DFT results

We ran AMSET without the carriers' screening of phonons (r²SCAN's bands fitted to HSE06's, with spin-orbit coupling) on ZnAlAsSe [Pmn2_1] (temperature: 900, bands: hse06, carriers: holes, doping: 19) and found that its S (AMSET, p = 10¹⁹ cm⁻³, T = 900 K) is 454 uV/K, its peak thermoelectric power factor (PF) for holes calculated with AMSET at 900 K is 13.7 μW/(cm K²), its (S²σ)_max for hole doping along the highest-PF axis (AMSET, T = 900 K) is 16.7 μW/(cm K²), its AMSET p-type PF_best/PF_worst at 900 K and the optimal doping for the best axis is 1.3 and its figure of merit zT at 900 K and optimal hole doping, using an assumed value of κl is 0.74.
We ran AMSET without the carriers' screening of phonons (r²SCAN's bands fitted to HSE06's, with spin-orbit coupling) on Zn2Sn2Sb3P [C2] and found that its S (AMSET, p = 10¹⁹ cm⁻³, T = 900 K) is 344 uV/K, its Fröhlich scattering rate for holes in the pristine material at 900 K is 23.7 per ps, its relative contribution of polar optical phonons to hole scattering in the pure crystal at 900 K is 75 % and its electrical conductivity σ computed with AMSET for 10¹⁹ cm⁻³ hole doping at 900 K is 188 S/cm.
When Tl2CdSnTe4 [I-42m] (temperature: 900, bands: hse06, carriers: holes, doping: 19) is calculated with AMSET without the carriers' screening of phonons (r²SCAN's bands fitted to HSE06's, with spin-orbit coupling), the S (AMSET, p = 10¹⁹ cm⁻³, T = 900 K) is 333 uV/K, the peak thermoelectric power factor (PF) for holes calculated with AMSET at 900 K is 4.1 μW/(cm K²), the (S²σ)_max for hole doping along the highest-PF axis (AMSET, T = 900 K) is 7.5 μW/(cm K²), the AMSET p-type PF_best/PF_worst at 900 K and the optimal doping for the best axis is 11.9 and the figure of merit zT at 900 K and optimal hole doping, using an assumed value of κl is 0.31.
We ran AMSET without the carriers' screening of phonons (r²SCAN's bands fitted to HSE06's, with spin-orbit coupling) on Mg4ZnSe5 [Cmc2_1] (temperature: 900, bands: hse06, carriers: holes, doping: 19) and found that its S (AMSET, p = 10¹⁹ cm⁻³, T = 900 K) is 501 uV/K, its peak thermoelectric power factor (PF) for holes calculated with AMSET at 900 K is 4.4 μW/(cm K²), its (S²σ)_max for hole doping along the highest-PF axis (AMSET, T = 900 K) is 6.8 μW/(cm K²), its AMSET p-type PF_best/PF_worst at 900 K and the optimal doping for the best axis is 3.6 and its figure of merit zT at 900 K and optimal hole doping, using an assumed value of κl is 0.34.